r2SCAN on HSE06 geometries predicts that the Li_{Ga}–Si_{Ga} pair in gallium nitride (GaN) (charge +1, spin 1, about C1 symmetry, nucleus: Ga with 4 N at 1.92 to 1.98 Å, 1.94 Å from the atom with the most spin) has a quadrupole coupling eQVzz/h of ⁶⁹Ga of -14.2 MHz and a net spin on the atom (in its Voronoi cell) of -0.006 electrons.
r2SCAN on HSE06 geometries gives the Li_{Ga}–H_{i} pair in monoclinic Ga2O3 (charge +1, spin 1, on the Ga site with 4 O at a mean 1.84 Å, about Cs symmetry, nucleus: Ga with 4 O at 1.82 to 1.89 Å, 1.89 Å from the atom with the most spin, mean of 2 alike) (remark: the sign means little, as η is near 1) a quadrupole coupling eQVzz/h of ⁶⁹Ga of 20.7 MHz.